| Crystal | Symmetry | System | Method | Remark | Result |
|---|---|---|---|---|---|
| CuAl2 | I4/mcm | In on Al's site | r2SCAN | not checked against measurements | E_f − E_f,min for In sites, Cu-rich limit bounded by zero native defect formation energy 0.00 eV; E_f − E_f,min for In sites, Al-rich limit bounded by zero native defect formation energy 0.00 eV; formation energy above that of the most favorable In site, for chemical potentials at the middle of their allowed range 0.00 eV |
| cubic RuAl | Pm-3m, no. 221 | In_Al defect | RPBE | not checked against measurements | E_f − E_f,min for In sites, Ru-rich limit bounded by zero native defect formation energy 0.00 eV; E_f − E_f,min for In sites, Al-rich limit bounded by zero native defect formation energy 1.03 eV; formation energy above that of the most favorable In site, for chemical potentials at the middle of their allowed range 0.00 eV |